MoOS (space group F-43m) | GGA-PBE | highest spin magnetic moment among all atomic sites 1.697 μ_B
MnIn2TiO6 (space group P-6m2), -2% uniaxial strain along [11-20] | DFT-LDA | highest spin magnetic moment among all atomic sites 3.120 μ_B | elastic strain energy 3.005 meV atom⁻¹ | σ (uniaxial, tension positive) -3.933 GPa
K2HgNiF6 (space group Fm-3m) | PBE+U | highest spin magnetic moment among all atomic sites 1.820 μ_B
MgMn4Ni3O12 (space group Im-3) | PBE+U | highest spin magnetic moment among all atomic sites 3.030 μ_B
CrGe2MoTe6, atomically thin sheet | GGA-PBE | highest spin magnetic moment among all atomic sites 2.922 μ_B
CoZnIrO4 (space group P4122) | PBE+U | highest spin magnetic moment among all atomic sites 2.630 μ_B
Mn2NiTeO6 (space group P21/c) | PBE+U | highest spin magnetic moment among all atomic sites 4.620 μ_B
Co2Nb2O9Zn2 (space group P-3c1) | PBE+U | highest spin magnetic moment among all atomic sites 2.720 μ_B
Li2NiTi3O8 (space group R3) | r²SCAN | highest spin magnetic moment among all atomic sites 1.680 μ_B
HfNbO8Ti2 (space group P422) | revTPSS | highest spin magnetic moment among all atomic sites 0.753 μ_B
Mo2ReS8Ti (space group P3m1), on the lattice of ZrMo2ReS8 | PBE+D3(BJ) | highest spin magnetic moment among all atomic sites 0.351 μ_B
Sr2InNiO5 (space group Ima2) | r²SCAN | highest spin magnetic moment among all atomic sites 1.230 μ_B
CoO6Rb2Te2 (space group C2/m) | PBE+U | highest spin magnetic moment among all atomic sites 2.740 μ_B
BaMn2O6Sr (space group P-6m2), -1.2% uniaxial strain along [1-100] | rSCAN (remark: not the ground state) | highest spin magnetic moment among all atomic sites 2.783 μ_B
Ag2GaVTe4 (space group I-4) | PBE0 | highest spin magnetic moment among all atomic sites 2.004 μ_B
NbO8Ru2Ti (space group Cmmm) | HSEsol (remark: doubtful: differences from other cells or methods may come from unequal k-meshes, smearings or other settings) | highest spin magnetic moment among all atomic sites 0.944 μ_B